Calculated properties

InSiS3 (P1) | DFT-r2SCAN | theoretical VBM–CBM gap 3.1 eV
G-phase Ti6Ni7Al16 | DFT-r2SCAN | shear modulus 103 GPa | Young's modulus 250 GPa
LaCo2Ga5(010) surface (Immm) | DFT-r2SCAN | electron work function 4.1 eV
Y3Tl(100) surface (Pm-3m) | DFT-r2SCAN (remark: on the YTl side of (100), N next to Y, H to Tl and Y) | r2SCAN activation energy for dissociation of adsorbed NH3 0.89 eV | energy of dissociatively adsorbed NH3 with adjacent fragments, using the r²SCAN functional -0.75 eV | E_TS(NH3 dissociation, r²SCAN) -0.078 eV